r²SCAN+rVV10 run on O4 Pb3 [P42/mbc], Ge at the Pb position (3-fold site), substituted fraction x = 1/12 finished: ΔE_sub = 0.13 eV
DFT-PBEsol run on O4 Si1 Ti1 (100) [P-421m], 6.6 Å thick layer finished: electron affinity χ = 5.53 eV
DFT (r2SCAN) run on Al8 Au2 Ca1 Cu2 [C2/m] finished: calculated electronic band gap = 0.00 eV
vdW-DF-C09 run on Au4 Ba1 Sr1, thin film exposing the (100) face, approximately 7 Å in thickness, {11-20}-oriented in the parent hexagonal frame, silver in place of the outermost gold finished: electron work function = 2.95 eV
hybrid DFT (HSE06) run on BaSrVO4 [Cmcm] finished: net magnetization = 0.14 μB per atom
r²SCAN+SOC run on Mo7 W5 [P2/m], neutral W on the Mo site (site 4 of 4), simulation box of 24 atoms finished: density of states within about 0.4 eV of the Fermi energy = 0.512 states/eV per atom
hybrid DFT (HSE06) run on Al7 Cu3 Ni4 [Amm2] finished: density of states within about 0.4 eV of the Fermi energy = 0.199 states/eV per atom
hybrid DFT (HSE06) run on Ba1 Ni1 O8 Se2 [R-3] finished: a-axis length = 5.011 Å, lattice constant c = 23.00 Å
r²SCAN+rVV10 run on Cl1 I3 Mo1 O1 [Cm] finished: density of states within about 0.4 eV of the Fermi energy = 0.461 states/eV per atom
TPSS run on As6 P6 Ru4 Y1 [R-3] finished: density of states within about 0.4 eV of the Fermi energy = 0.254 states/eV per atom
r²SCAN+D3(BJ) run on Hf1 Pt1 Te6 Zr1 [P3m1], neutral Te vacancy (site 2 of 6), simulation box of 36 atoms (remark: doubtful: the average over energy may be far from the value at the Fermi level itself, and can even change the other way) finished: density of states within about 0.4 eV of the Fermi energy = 0.314 states/eV per atom
HISS run on Hf3 S5 Se3 Ti1, neutral Hf vacancy (site 2 of 3) in a sheet, simulation box of 36 atoms (remark: doubtful) finished: E_vac − E_VBM = 6.60 eV